First-principles data

Q: What does r2SCAN meta-GGA give for SrPd2AsP [#139]?
A: The resistivity times mean free path along worst axis is 78.9 ×10⁻¹⁶ Ω m².

Task: estimate the r2SCAN meta-GGA result for Ba3Ga2Al4 [C2/m].
Answer: electrons per atom (filled shells, Al 3p) 2.5 and band centre from the Fermi level (filled shells, Al 3p) -2.17 eV

Q: What does r²SCAN+rVV10 give for C30H44N2O4 [#2]?
A: The field gradient Vzz (N) is -8.01 ×10²¹ V/m², the field gradient's asymmetry (N) is 0.57, the quadrupole coupling size (N) is 3.96 MHz and the highest NQR line (N) is 3.53 MHz.

Task: estimate the r2SCAN meta-GGA result for W5Ge3 [#140].
Answer: shear modulus 96.9 GPa, Young's modulus 258 GPa, Poisson ratio 0.33, density 15.6 g/cm³, hydrostatic bulk modulus 255 GPa and universal anisotropy index 0.14

Task: estimate the r2SCAN meta-GGA result for SrFe6Ge6 [#191].
Answer: volume 15 Å³/atom

Task: estimate the r2SCAN meta-GGA result for Na2BaHfF8 [#10].
Answer: formation energy -3.7 eV/atom

Task: estimate the r2SCAN meta-GGA result for CaCoH3 [#221].
Answer: magnetic moment 0.0 μB/atom

Q: What does r²SCAN+rVV10 give for Ac2Rh2I [#187]?
A: The interband ε2 (3 eV) is 12 and the interband ε2 (5 eV) is 6.3.

Q: What does r²SCAN+rVV10 shifted to the HSE06 gap give for RaCl2 [Fm-3m]?
A: The onset of direct absorption at 10 per μm is 7.32 eV, the direct absorption at 589 nm is 0.00 per μm and the efficiency of an ideal solar cell 0.5 μm thick by direct absorption is 0.0 %.

Task: estimate the r2SCAN meta-GGA result for HfMn4Ga [#216].
Answer: permittivity at 633 nm (ε1) -6.4 and permittivity at 633 nm (ε2) 30

Q: What does r2SCAN meta-GGA give for SrPt2Au4 [#139]?
A: The elastic constant (C11) is 175 GPa, the elastic constant (C12) is 139 GPa, the elastic constant (C13) is 95.1 GPa, the elastic constant (C33) is 225 GPa, the elastic constant (C44) is 29.8 GPa and the elastic constant (C66) is 57.5 GPa.

Q: What does r2SCAN meta-GGA give for SrSc5In3 [#193]?
A: The mean Bader basin volume (Sc) is 15.4 Å³, the mean Bader basin volume (Sr) is 19.5 Å³ and the mean Bader basin volume (In) is 42.5 Å³.

Task: estimate the r2SCAN meta-GGA result for CrTa6C3S6 [#12].
Answer: calculated band gap with spin-orbit coupling 0.00 eV

Task: estimate the r2SCAN meta-GGA result for Ca5Zn4Ga [P4/mmm].
Answer: states at the Fermi level 0.57 per eV per atom

Q: What does r²SCAN with spin–orbit coupling give for ZrFe4Pt [#216]?
A: The orbital moments (spins along a, Zr) is -0.030 μB, the orbital moments (spins along a, Fe) is 0.056 μB and the orbital moments (spins along a, Pt) is 0.117 μB.

Task: estimate the r2SCAN meta-GGA result for Sr2Au3Ga4Si2 [Cmmm].
Answer: interband ε2 (3 eV) 12 and interband ε2 (5 eV) 5.6